| compound | case | method | remark | stable charge with the Fermi level at the VBM of amorphous In3GaZn2O8 [e] | stable charge with the Fermi level at the CBM of amorphous In3GaZn2O8 [e] |
|---|---|---|---|---|---|
| Zn on Hf's site near the interface of amorphous HfO2 on amorphous In3GaZn2O8 | 5.4 Å into the amorphous HfO2 from interface 1, at a site bonded to 6 O | r2SCAN meta-GGA | one site in one model; shallow levels aren't counted | 0.00 | -2 |